DFT results

Compound & Theory & Result \\
\hline
Si hopping along Si²⁺-O-Si⁴⁺ at a Si(110)/SiO2 interface, model A (across 32: Si-O-Si 157°) at -0.1% strain & PET-MAD (a learned potential) & E$_{f}$ (relative to the atom in c-Si) 4.05 eV; hop reaction energy (E$_{FS}$ − E$_{IS}$) 1.03 eV \\
atom of phosphorus jumping across site 4 along the 134° Si(III)–O–Si(IV) linkage at the interface of silicon (001) with SiO$_{2}$ (model B, applied strain -1.2%) & PET-MAD (a learned potential) & E$_{f}$ (relative to the atom in c-Si) 4.37 eV; hop reaction energy (E$_{FS}$ − E$_{IS}$) 0.273 eV \\
carbon atom moving along the Se–Si⁴⁺–O linkage, with selenium in place of one oxygen atom, at the -6.0% strained interface between Si(001) and SiO$_{2}$ (around site 13 of model B, Si–O–Si bond angles of 138° and 131°) & r2SCAN (CP2K, on a learned potential's structure, mesh: 2, spin orbit: False) & E$_{f}$ (relative to the atom in c-Si) 3.90 eV; hop reaction energy (E$_{FS}$ − E$_{IS}$) 1.12 eV \\
Si hopping along Si³⁺-O-Ge(for Si⁴⁺) at a Si(110)/SiO2 interface, model A (across 1: Si-O-Si 125°) at -0.1% strain & PET-MAD (a learned potential) & E$_{f}$ (relative to the atom in c-Si) 3.13 eV; hop reaction energy (E$_{FS}$ − E$_{IS}$) -0.999 eV \\
Li migration along Si²⁺-O-Si⁴⁺ at the Si(001)/SiO$_{2}$ interface (model A, across site 15, Si-O-Si angle 142°) & PET-MAD (a learned potential) & E$_{f}$ (relative to the atom in c-Si) -0.0677 eV; migration energy barrier 0 eV \\
Ga hopping along Si⁴⁺-O-Si⁴⁺ in amorphous SiO2 with an oxygen vacancy (across 47: Si-O-Si 167°) & r2SCAN (VASP, relaxed) & E$_{f}$ (relative to the atom in c-Si) 1.84 eV; hop reaction energy (E$_{FS}$ − E$_{IS}$) 0.800 eV \\
N hopping along O-Si⁴⁺-O in amorphous SiO2, model A (around 143: Si-O-Si 174° and 130°) at +8.0% strain & PET-MAD (a learned potential) & E$_{f}$ (relative to the atom in c-Si) 4.44 eV; hop reaction energy (E$_{FS}$ − E$_{IS}$) -1.50 eV \\
N hopping along Si³⁺-CH2(for O)-Si³⁺ at a rough Si(001)/SiO2 interface (across 21: Si-O-Si 146°) at +5.0% strain & HSE06 & E$_{f}$ (relative to the atom in c-Si) -0.173 eV; migration energy barrier 0.935 eV \\
Pd hopping along Si⁴⁺-O-Si⁴⁺ in amorphous SiO2, model D (across 5: Si-O-Si 115°) & PET-MAD (a learned potential) & E$_{f}$ (relative to the atom in c-Si) 3.46 eV; migration energy barrier 0 eV \\
Si⁰→Si¹⁺→O hop of arsenic at the (111)-oriented Si/SiO$_{2}$ interface (structural model A, entry no. 36, Si–Si = 2.37 Å, Si–O–Si = 139°) with +0.4% applied strain & PET-MAD (a learned potential) & E$_{f}$ (relative to the atom in c-Si) 2.01 eV; hop reaction energy (E$_{FS}$ − E$_{IS}$) 2.49 eV \\
C hopping along Ge(for Si⁰)-Si³⁺-O at a Si(110)/SiO2 interface, model A (entry 7: Si-Si 2.34 Å, Si-O-Si 131°) at -0.1% strain & PET-MAD (a learned potential) & E$_{f}$ (relative to the atom in c-Si) 1.15 eV; hop reaction energy (E$_{FS}$ − E$_{IS}$) 3.31 eV \\
germanium diffusion along the Si²⁺–O–Si⁴⁺ bridge (across site 5, ∠Si–O–Si = 130°) in Si(111)/SiO$_{2}$ interface model A strained by -5.0% & PET-MAD (a learned potential) & E$_{f}$ (relative to the atom in c-Si) 3.50 eV; hop reaction energy (E$_{FS}$ − E$_{IS}$) 0.659 eV \\
B migration along Si³⁺–O–Si³⁺ at the Si(110)/SiO$_{2}$ interface (model E, across site 21, ∠Si–O–Si = 139°) & HSE06 & E$_{f}$ (relative to the atom in c-Si) 3.14 eV; hop reaction energy (E$_{FS}$ − E$_{IS}$) -0.170 eV \\
N diffusion hop along the C–O–Si⁴⁺ path with C on one Si⁴⁺ site in a-SiO$_{2}$ (model A, across 1, ∠Si–O–Si = 119°) & HSE06 (CP2K, on relaxed structures) & E$_{f}$ (relative to the atom in c-Si) 1.49 eV; hop reaction energy (E$_{FS}$ − E$_{IS}$) 0.846 eV; migration energy barrier 0.846 eV \\
Xe hopping along O-Si⁴⁺-O in amorphous SiO2, model A (around 60: Si-O-Si 133° and 140°) & PET-MAD (a learned potential, repeats: 2x2x1) & E$_{f}$ (relative to the atom in c-Si) -6.94 eV; hop reaction energy (E$_{FS}$ − E$_{IS}$) 0.687 eV \\
Ar hopping along Si⁰-Si²⁺-O at a Si(001)/SiO2 interface, model A (entry 15: Si-Si 2.34 Å, Si-O-Si 138°) at +5.0% strain & PET-MAD (a learned potential) & E$_{f}$ (relative to the atom in c-Si) -2.13 eV; migration energy barrier 0.219 eV \\
elementary Al diffusion step along Si(+1)–O–Si(+4) at crossing 28 (150° Si–O–Si angle) of the model A Si(110)–SiO$_{2}$ boundary & PET-MAD (a learned potential) & E$_{f}$ (relative to the atom in c-Si) -0.186 eV; migration energy barrier 2.55 eV \\
C hopping along Si⁰-Si¹⁺-O at a Si(110)/SiO2 interface, model C (entry 47: Si-Si 2.35 Å, Si-O-Si 141°) at -2.0% strain & PET-MAD (a learned potential) & E$_{f}$ (relative to the atom in c-Si) 1.23 eV; hop reaction energy (E$_{FS}$ − E$_{IS}$) 2.47 eV \\
Si hopping along S(for O)-Sn(for Si⁴⁺)-O at a rough Si(001)/SiO2 interface (around 13: Si-O-Si 132° and 121°) & PET-MAD (a learned potential) & E$_{f}$ (relative to the atom in c-Si) 2.18 eV; hop reaction energy (E$_{FS}$ − E$_{IS}$) -0.0992 eV \\
As migration along O-Si⁴⁺-S (S substituting for O) at the Si(110)/SiO$_{2}$ interface under -5.0% strain (model E, site 20, Si-O-Si angles 148° and 132°) & PET-MAD (a learned potential) & E$_{f}$ (relative to the atom in c-Si) 5.01 eV; hop reaction energy (E$_{FS}$ − E$_{IS}$) -1.03 eV \\
Na diffusion via the O–Sb–O path in a-SiO$_{2}$ with Sb on the Si⁴⁺ site (model D, around site 16, ∠Si–O–Si = 115° and 123°) & r2SCAN (CP2K, relaxed) & E$_{f}$ (relative to the atom in c-Si) -5.46 eV; hop reaction energy (E$_{FS}$ − E$_{IS}$) 0.121 eV \\
O-to-O hopping of zinc across Si⁴⁺ in glassy SiO$_{2}$ (model A, around site 80, ∠SiOSi = 138° and 171°) & PET-MAD (a learned potential) & E$_{f}$ (relative to the atom in c-Si) 1.85 eV; hop reaction energy (E$_{FS}$ − E$_{IS}$) 0.538 eV \\
C hopping along Si⁰-Ge(for Si³⁺)-CH2(for O) at a Si(110)/SiO2 interface, model G (entry 7: Si-Si 2.42 Å, Si-O-Si 128°) at +4.0% strain & PET-MAD (a learned potential) & E$_{f}$ (relative to the atom in c-Si) 2.10 eV; hop reaction energy (E$_{FS}$ − E$_{IS}$) -2.33 eV \\
Si hopping along S(for O)-Pb(for Si⁴⁺)-O at a rough Si(001)/SiO2 interface (around 13: Si-O-Si 132° and 121°) & PET-MAD (a learned potential) & E$_{f}$ (relative to the atom in c-Si) 2.06 eV; hop reaction energy (E$_{FS}$ − E$_{IS}$) -1.51 eV \\
Tl hopping along C(for Si¹⁺)-O-Si⁴⁺ at a Si(110)/SiO2 interface, model A (across 33: Si-O-Si 160°) at -4.5% strain & PET-MAD (a learned potential) & E$_{f}$ (relative to the atom in c-Si) 0.161 eV; hop reaction energy (E$_{FS}$ − E$_{IS}$) 2.16 eV \\
N hopping along Ge(for Si⁰)-Si¹⁺-S(for O) at a Si(111)/SiO2 interface, model A (entry 19: Si-Si 2.30 Å, Si-O-Si 135°) & r2SCAN (VASP, relaxed) & E$_{f}$ (relative to the atom in c-Si) -1.02 eV; migration energy barrier 2.32 eV \\
interfacial H diffusion step along O-Si⁴⁺-O in thick Si(001)/SiO$_{2}$ (model D, site 16, θ(Si-O-Si) = 131°, 139°) & r2SCAN (CP2K, relaxed) & E$_{f}$ (relative to the atom in c-Si) 0.26 eV; migration energy barrier 1.11 eV \\
elementary silicon diffusion step across the O–C–O unit, with Si(IV) replaced by C, at the SiO$_{2}$-on-Si(110) boundary (structural model B, around site 1, 123° and 124° Si–O–Si bridges) & PET-MAD (a learned potential) & E$_{f}$ (relative to the atom in c-Si) 2.09 eV; hop reaction energy (E$_{FS}$ − E$_{IS}$) -0.327 eV \\
Sb hopping along Si⁴⁺-O-Sn(for Si⁴⁺) in amorphous SiO2, model A (across 14: Si-O-Si 130°) & PET-MAD (a learned potential) & E$_{f}$ (relative to the atom in c-Si) 2.72 eV; hop reaction energy (E$_{FS}$ − E$_{IS}$) -2.47 eV \\
germanium jump along the O–Sn–O linkage, where tin substitutes for Si⁴⁺, around site 1 (Si–O–Si bond angles 118° and 132°) in Si(001)–SiO$_{2}$ interface model A strained by +5.0% & PET-MAD (a learned potential) & E$_{f}$ (relative to the atom in c-Si) 0.514 eV; hop reaction energy (E$_{FS}$ − E$_{IS}$) 0.955 eV \\
carbon atom moving along the S–Si⁴⁺–O linkage, with sulfur in place of one oxygen atom, at the -3.0% strained interface between Si(001) and SiO$_{2}$ (around site 13 of model B, Si–O–Si bond angles of 138° and 131°) & r2SCAN (CP2K, on a learned potential's structure) & E$_{f}$ (relative to the atom in c-Si) 3.55 eV; hop reaction energy (E$_{FS}$ − E$_{IS}$) 1.37 eV \\
H hopping along P(for O)-Si⁴⁺-CH2(for O) in amorphous SiO2, model E (around 31: Si-O-Si 120° and 120°) & PET-MAD (a learned potential) & E$_{f}$ (relative to the atom in c-Si) -2.40 eV; migration energy barrier 2.63 eV \\